Computed values

ordered In₀.₇₅Al₀.₂₅As (P4̄3m), Cu dopant on an Al site, ordered alloy by DD-RSH-CAM (remark: a charge may not be stable; this method missed its lab check) => lowest stable charge -2 e
tetragonal perovskite barium titanate, Ru dopant on a Ti site by hybrid DFT (HSE06) (remark: the perfect host is probably unstable at 0 K) => lowest stable charge -2 e
zinc blende cadmium sulfide (F4̄3m), W dopant on a Cd site by hybrid DFT (HSE06) (remark: a further charge may be stable) => lowest stable charge 0.00 e
polar orthorhombic zirconia, Gd dopant on a Zr site by r2SCAN with HSE06 band edges (remark: this method missed its lab check) => lowest stable charge -1 e
zinc blende ZnSe (F4̄3m), W dopant on a Zn site by DD-RSH-CAM (remark: a charge may not be stable) => lowest stable charge -1 e
2H-WSe2 (P63/mmc), Ga on W's site by r2SCAN+rVV10 with HSE06 band edges (remark: a charge may not be stable; this method missed its lab check) => lowest stable charge -3 e
ordered Ge₀.₂₅Si₀.₇₅ (P4̄m2), Cd dopant on a Si site, ordered alloy, 2g site coordinated by 2 Si and 2 Ge, mean distance 2.38 Å by hybrid DFT (HSE06) (remark: a charge may not be stable; a further charge may be stable; this method missed its lab check) => lowest stable charge -2 e
cubic scandium oxide (Ia3̄), interstitial Cr atom by DD-RSH-CAM (remark: a lower state may be missing; a further charge may be stable; this method missed its lab check) => lowest stable charge 0.00 e
diamond-cubic Ge (Fd-3m), Pd on Ge's site by r2SCAN with HSE06 band edges (remark: a further charge may be stable; a charge may not be stable; this method missed its lab check) => lowest stable charge -2 e
2H-molybdenum disulfide, Mn dopant on a Mo site by r2SCAN+rVV10 with HSE06 band edges (remark: a charge may not be stable; this method missed its lab check) => lowest stable charge -2 e
3C-silicon carbide, Mn dopant on a C site by DD-RSH-CAM (remark: a further charge may be stable; this method missed its lab check) => lowest stable charge 0.00 e
YAG (YAG), W dopant on an Y site by DD-RSH-CAM (remark: the carriers may be the host's own; a charge may not be stable) => lowest stable charge -1 e
alpha-silicon nitride, S dopant on a N site, Wyckoff position 6c, coordinated by 3 Si at an average distance of 1.73 Å by DD-RSH-CAM (remark: a charge may not be stable; the carriers may be the host's own; this method missed its lab check) => lowest stable charge -4 e
cubic indium phosphide (F4̄3m), Ir dopant on an In site by hybrid DFT (HSE06) => lowest stable charge -1 e
rhombohedral yttrium oxyfluoride (R3̄m), interstitial N atom by r2SCAN with HSE06 band edges (remark: a lower state may be missing; the guest may have taken a host atom's site; a further charge may be stable) => lowest stable charge -3 e
cubic gallium antimonide, Cr dopant on a Ga site by DD-RSH-CAM (remark: a charge may not be stable; this method missed its lab check) => lowest stable charge -2 e
cristobalite-like GeSe2 (I-42d), O on Se's site by r2SCAN+rVV10 with HSE06 band edges (remark: a further charge may be stable; the carriers may be the host's own) => lowest stable charge -2 e
wurtzite beryllium oxide (P6₃mc), N dopant on an O site by r2SCAN with HSE06 band edges (remark: this method missed its lab check) => lowest stable charge -1 e
HfZrO4 (Cmmm), Er on Hf's site by hybrid DFT (HSE06) (remark: a lower state may be missing; a further charge may be stable; not checked against measurements) => lowest stable charge -1 e
Si2ON2 (Cmc21), interstitial Co by DD-RSH-CAM (remark: a lower state may be missing; the carriers may be the host's own; a charge may not be stable; this method missed its lab check) => lowest stable charge -3 e
ordered Ga₀.₁₂₅Al₀.₈₇₅N (Cm), Hf dopant on an Al site, ordered alloy, Wyckoff position 4b, coordinated by 4 N at an average distance of 1.89 Å by hybrid DFT (HSE06) (remark: a charge may not be stable; a lower state may be missing; a further charge may be stable; this method missed its lab check) => lowest stable charge -2 e
monoclinic hafnium oxide (P2₁/c), In dopant on a Hf site by DD-RSH-CAM (remark: a charge may not be stable; a further charge may be stable; this method missed its lab check) => lowest stable charge -3 e
1T-hafnium disulfide, interstitial P atom by hybrid DFT (HSE06) (remark: a lower state may be missing; a further charge may be stable; this method missed its lab check) => lowest stable charge -1 e
bixbyite In2O3 (Ia-3), interstitial Ru by r2SCAN with HSE06 band edges (remark: a lower state may be missing; a further charge may be stable) => lowest stable charge 0.00 e